Computed values

formula  system  functional  remark  log10 of the net rate per site in s⁻¹ at 150 °C, ignoring competing reactions  log10 of the net rate per site in s⁻¹ at 250 °C, ignoring competing reactions  log10 of the net rate per site in s⁻¹ at 350 °C, ignoring competing reactions
methylated amorphous SiO2 as a model for SiOCH, with 2.8 Si–CH3 nm⁻² and 1.4 OH nm⁻²  reaction O-H* + Ru(EtCp)2 → O-Ru(EtCp)* + EtCpH (Ru(EtCp)2 = bis(ethylcyclopentadienyl)ruthenium) at a full inhibitor layer of (diethylamino)trimethylsilane (bound by SiMe3(NEt2) + H* → SiC3H9* + C4H11N; 0.7 per nm²), 1.45 nm² cell, gas at 10 Pa  transition-state theory on HSE06-D3(BJ)//r²SCAN+rVV10  not checked against measurements; one patch of a glass that a learned potential made; the slab may have a lower form; with estimated vibrations  -23.8  -19.2  -16.2